Calculated properties

Q: What does MVS give for a (110) slab of intermetallic YbPb (No. 123) (10.0 Å film) (remark: doubtful)?
A: The density of states within about 0.2 eV of the Fermi level is 0.507 states/eV per atom.

Task: estimate the HSE12s result for a (100) slab of intermetallic Co₂NiCu (No. 119) (3.5 Å film).
Answer: density of states within about 0.2 eV of the Fermi level 0.223 states/eV per atom, spin polarisation near the Fermi level -12.24 % and largest spin moment on one atom 2.365 μB

Q: What does HISS give for a (001) slab of LaCo₄B₄ (lanthanum cobalt boride) (No. 86) (5.6 Å film)?
A: The density of states within about 0.2 eV of the Fermi level is 0.329 states/eV per atom.

Task: estimate the HSE06 result for a (10-11) slab of intermetallic Ta₂W₂Mo (No. 166) (11.3 Å film).
Answer: density of states within about 0.2 eV of the Fermi level 0.553 states/eV per atom

Q: What does r2SCAN give for a (110) slab of intermetallic TiNbVSn (No. 216) (6.8 Å film) (remark: doubtful)?
A: The density of states within about 0.2 eV of the Fermi level is 0.636 states/eV per atom, the spin polarisation near the Fermi level is -42.90 % and the largest spin moment on one atom is 2.624 μB.

Q: What does r2SCAN give for BaAg2Sn2 (I4/mmm)?
A: The density of states within about 0.2 eV of the Fermi level is 0.351 states/eV per atom.

Task: estimate the PBEsol result for a (010) slab of intermetallic Ti₁₃Ni₂ (No. 2) (12.8 Å film).
Answer: density of states within about 0.2 eV of the Fermi level 1.354 states/eV per atom

Task: estimate the r2SCAN result for the (110) surface of RhCoZnSn (F-43m) (8.6 Å film).
Answer: density of states within about 0.2 eV of the Fermi level 0.445 states/eV per atom, spin polarisation near the Fermi level -8.36 % and largest spin moment on one atom 1.638 μB

Task: estimate the r2SCAN+rVV10 result for a (110) slab of intermetallic TiMnIrZn (No. 216) (8.5 Å film) (remark: doubtful).
Answer: density of states within about 0.2 eV of the Fermi level 0.411 states/eV per atom, spin polarisation near the Fermi level 21.15 % and largest spin moment on one atom 4.065 μB

Task: estimate the mBEEF result for a (010) slab of AuAsTe (No. 8) (10.0 Å film).
Answer: density of states within about 0.2 eV of the Fermi level 0.368 states/eV per atom

Task: estimate the PBEsol result for a (110) slab of intermetallic MgTiCuIn (No. 99) (4.3 Å film).
Answer: density of states within about 0.2 eV of the Fermi level 0.964 states/eV per atom

Task: estimate the r2SCAN result for a (110) slab of L21 TiNi₂Ga (4.1 Å film).
Answer: density of states within about 0.2 eV of the Fermi level 1.061 states/eV per atom

Task: estimate the r2SCAN result for a (11-20) slab of intermetallic Mg₃TiRh₄ (No. 166) (10.9 Å film).
Answer: density of states within about 0.2 eV of the Fermi level 0.452 states/eV per atom

Q: What does HSE06 give for a (110) slab of intermetallic MoNi₂Cu (No. 123) (5.5 Å film) (remark: doubtful)?
A: The density of states within about 0.2 eV of the Fermi level is 0.411 states/eV per atom.

Q: What does r2SCAN+SOC give for MoPt3 (Pmmm)?
A: The density of states within about 0.2 eV of the Fermi level is 0.704 states/eV per atom and the mean Fermi velocity is 5.168 10⁵ m/s.

Task: estimate the AM05 result for a (001) slab of intermetallic CaNiIn₂ (No. 63) (3.8 Å film).
Answer: density of states within about 0.2 eV of the Fermi level 1.103 states/eV per atom